Calculated properties

formula & case & functional & remark & result \\
\hline
reaction SiH$_{3}$-H + OH⁻ in water with N(CH$_{3}$)$_{4}$⁺, breaking the Si-H bond & microsolvated by 3 additional H2O, c(preassociated etchant) = 1 mol/L, associative path & LC-ωPBE-D3(BJ)/SMD//B3LYP-D4 & this method missed its lab check; rough, as its top isn't a saddle & Gibbs energy barrier at 25 °C (largest rise from the reactants or any minimum reached first) 49.5 kJ/mol; log10 of the Eyring rate per bond in s⁻¹ (25 °C, 1 mol/L of preassociated etchant) 4.1 \\
aqueous reaction of the HF$_{2}$⁻ ion with ZrF$_{3}$–OSi(OH)$_{3}$ (a molecular model of zirconium silicate) to cleave the Zr–O linkage & 3 additional explicit waters, etchant concentration 1 mol L⁻¹, via initial coordination of the entering ligand to the metal, not the lowest route located & PBE0-D3(BJ)/SMD//B3LYP-D4 & this method missed its lab check; the metal has fewer neighbors than in many solids, so may react far more easily than its film; the metal may hold too few waters; ωB97M-V's barriers on metals are below measured ones; forms with a further bridge, which can be much lower, were left out & Gibbs energy barrier at 25 °C (largest rise from the reactants or any minimum reached first) 42.8 kJ/mol \\
H$_{3}$PO$_{4}$-mediated Zr–O bond scission in the ZrO$_{2}$ model cluster Zr(OH)F$_{2}$-OZr(OH)$_{3}$ in water & 3 additional explicit waters, etchant concentration 1 mol L⁻¹, via initial coordination of the entering ligand to the metal, not the lowest route located & ωB97M-V/SMD//B3LYP-D4 & this method missed its lab check; the metal has fewer neighbors than in many solids, so may react far more easily than its film; the metal may hold too few waters; ωB97M-V's barriers on metals are below measured ones; forms with a further bridge, which can be much lower, were left out & Gibbs energy barrier at 25 °C (largest rise from the reactants or any minimum reached first) 59.1 kJ/mol \\
aqueous cleavage of the Si-Si bond of SiH-Si at a corner of a ten-atom cage cut from silicon and capped with H, as on a (111) face (a cluster model of silicon) by acid hydrolysis with H3O⁺ & 3 explicit H2O added, c(etchant) = 1 mol/L, alternative path other than the lowest found, dissociative & ωB97M-V/SMD//B3LYP-D4 & this method missed its lab check; rough, as a constrained structure stands in for a saddle; probably too high, as the hydronium must stay beside the bond & Gibbs energy barrier at 25 °C (largest rise from the reactants or any minimum reached first) 215.0 kJ/mol \\
the aqueous cleavage of the Si-O bond of Si(C2H5)(CH3)2-OSiH3 (a cluster model of a silylated oxide or low-k film) by HF2⁻ & 3 further explicit waters, etchant at 1 mol/L, associative path & PBE0-D3(BJ)/SMD//B3LYP-D4 & this method missed its lab check & Gibbs energy barrier at 25 °C (largest rise from the reactants or any minimum reached first) 96.8 kJ/mol; log10 of the Eyring rate per bond in s⁻¹ (25 °C, 1 mol/L of etchant) -4.2 \\
Si-N bond cleavage in Si(NHSiH$_{3}$)$_{2}$F-NHSiH$_{3}$ (silicon nitride cluster model) by CH3COOH in water & 3 extra explicit H2O, [etchant] = 1 M, associative alternative to the lowest pathway found & ωB97M-V/C-PCM//B3LYP-D4 & this method missed its lab check; ωB97M-V's Si-N barriers are far below those from measured etch rates & Gibbs energy barrier at 25 °C (largest rise from the reactants or any minimum reached first) 66.2 kJ/mol \\
the aqueous cleavage of the Si-O bond of Si(CH3)2-O in the ring Si(CH3)2O(SiH2O) (a cluster model of a low-k organosilicate) by HF with H3O⁺ & 3 further explicit waters, etchant at 1 mol/L, its parts already together, an alternative to the lowest path found, direct path with no adduct & LC-ωPBE-D3(BJ)/SMD//B3LYP-D4 & this method missed its lab check & Gibbs energy barrier at 25 °C (largest rise from the reactants or any minimum reached first) 42.9 kJ/mol \\
H$_{3}$PO$_{4}$-mediated Sn–O bond scission in the SnO$_{2}$ model cluster Sn(OH)$_{3}$-OSn(OH)$_{3}$ in water & with 2 extra explicit water molecules and 1 M etchant, route where the new group first attaches to the metal & LC-ωPBE-D3(BJ)/SMD//B3LYP-D4 & this method missed its lab check; rough, as its top isn't a saddle; the metal has fewer neighbors than in many solids, so may react far more easily than its film; the metal may hold too few waters; ωB97M-V's barriers on metals are below measured ones; forms with a further bridge, which can be much lower, were left out & Gibbs energy barrier at 25 °C (largest rise from the reactants or any minimum reached first) 50.9 kJ/mol; log10 of the Eyring rate per bond in s⁻¹ (25 °C, 1 mol/L of etchant) 3.9 \\